| Formula | Space group | Method | Formation energy [eV per atom] | observed |
|---|---|---|---|---|
| Ag2CuAsO4 | P1 | r2SCAN | -0.76 | - |
| LiTa<sub>6</sub>Nb<sub>12</sub>C<sub>15</sub>S<sub>6</sub> | P31m, #157 | r2SCAN | -0.84 | - |
| Bi<sub>3</sub>Pd<sub>3</sub>O<sub>11</sub> | Pn-3, #201 | r2SCAN | -0.88 | - |
| ordered Rb<sub>0.5</sub>K<sub>0.5</sub>Si | P-42c, #112 | r2SCAN | -0.13 | - |
| Zn2In2Se5 | P3m1 | r2SCAN+U+rVV10 | -0.69 | - |
| Cu<sub>27</sub>Se<sub>16</sub> | Pmm2, #25 | r2SCAN | -0.15 | - |
| CdIn<sub>2</sub>SnP<sub>4</sub> | I-42m, #121 | r2SCAN+rVV10 | -0.26 | - |
| K<sub>4</sub>RuSb<sub>3</sub>F<sub>24</sub> | Pmmm, #47 | r2SCAN | -2.67 | - |
| FeRuPtGe | Pmn21 | r2SCAN | -0.15 | - |
| CaMn(BO<sub>3</sub>)<sub>2</sub> | R-3, #148 | HSE06 | -2.45 | - |
| ZnBeSiO<sub>4</sub> | R3c, #161 | r2SCAN | -2.50 | - |
| Ag<sub>23</sub>CdTcSb<sub>7</sub>O<sub>32</sub> | C2, #5 | r2SCANh | -0.80 | - |
| Cd<sub>7</sub>PdCl<sub>12</sub>F<sub>6</sub> | P312, #149 | HSE06+D3 | -1.48 | - |
| ordered K<sub>0.5</sub>Li<sub>0.5</sub>YGeS<sub>3</sub> | P2<sub>1</sub>/m, #11 | r2SCAN+rVV10 | -1.50 | - |
| MgHf | P-6m2, #187 | r2SCAN+rVV10 | 0.04 | - |
| Nb<sub>4</sub>Si<sub>2</sub>S<sub>8</sub>Cl<sub>3</sub>F<sub>3</sub> | R3m, #160 | vdW-DF3-opt2 | -1.54 | - |
| FeO | I-4m2, #119 | r2SCAN+U | -1.37 | FeO (Fm-3m): formation enthalpy -272 kJ/mol |
| La<sub>6</sub>GeTe<sub>5</sub> | P-3m1, #164 | rev-vdW-DF2 | -1.51 | - |
| KHf<sub>4</sub>Ta<sub>5</sub>C<sub>8</sub>Sb<sub>2</sub> | R-3m, #166 | r2SCAN | -0.74 | - |
| La<sub>3</sub>SbTe<sub>3</sub> | P2<sub>1</sub>3, #198 | PBEsol | -1.55 | - |
| KBeSb | P4/nmm, #129 | r2SCAN+rVV10 | -0.28 | - |
| SnGeSiO<sub>6</sub> | P4<sub>2</sub>nm, #102 | HSE06 | -1.97 | - |
| ZrCl2 | P63/mmc | r2SCAN+D4 | -2.02 | ZrCl2 (phase not stated): formation enthalpy -502 kJ/mol, or -1.734 eV/atom (298.15 K) |
| Er2Pt9Ga3 | I4/mmm | r2SCAN | -0.95 | - |